Task: estimate the r²SCAN result for the (10-11) face of AlB2-type HoB2 (terminated by B over Ho).
Answer: perpendicular relaxation of the outermost boron atoms away from the slab's central plane -0.30 Å

Task: estimate the r²SCAN result for the (110) face of Hf1 N1 Ti2 (space group Cmmm) (terminated by a half-occupied layer of Hf over Ti).
Answer: perpendicular relaxation of the outermost hafnium atoms away from the slab's central plane -0.26 Å